| Compound | Space group | Functional | TDDFT principal electron energy-loss peak position [eV] |
|---|---|---|---|
| orthorhombic BeB₂C₂ | Pmmn, No. 59 | time-dependent r2SCAN | 25.2 |
| orthorhombic AlBS₃ | Cmc2₁, No. 36 | time-dependent r2SCAN | 19.9 |
| tetragonal Re-Ru-Al compound ReRuAl | P4mm, No. 99 | time-dependent r2SCAN | 25.8 |
| monoclinic V₅P₉ (vanadium phosphide) | Cm, No. 8 | time-dependent r2SCAN | 22.1 |
| monoclinic Al₃BS₆ | P2₁, No. 4 | time-dependent r2SCAN | 20.0 |
| orthorhombic Li-Mn-Ir compound LiMnIr₆ | Pmmm, No. 47 | time-dependent r2SCAN | 31.0 |
| hexagonal lithium monoboride | P6₃/mmc, No. 194 | time-dependent LDA | 13.6 |
| LiAlSiS4 | I-4 | time-dependent r2SCAN | 18.9 |
| hexagonal Mg₂AlB₆ (magnesium aluminum boride) | P6/mmm, No. 191 | time-dependent r2SCAN | 21.1 |
| trigonal Re-Ru-Os compound Re₆RuOs | P-3m1, No. 164 | time-dependent r2SCAN | 29.1 |
| Ir4Cu | R-3m | time-dependent r2SCAN | 33.7 |
| orthorhombic Cr₂RuB₁₂ (chromium ruthenium boride) | Pnnm, No. 58 | time-dependent r2SCAN | 26.4 |
| orthorhombic Co₆Al₅Si (cobalt aluminum silicide) | Cmmm, No. 65 | time-dependent r2SCAN | 21.8 |
| hexagonal Tc₂Os₃C (technetium osmium carbide) | P6₃/mmc, No. 194 | time-dependent r2SCAN | 30.4 |
| hexagonal ReRuB₄ (rhenium ruthenium boride) | P-6m2, No. 187 | time-dependent LDA | 27.8 |
| Re3Ir | P63/mmc | time-dependent r2SCAN | 29.5 |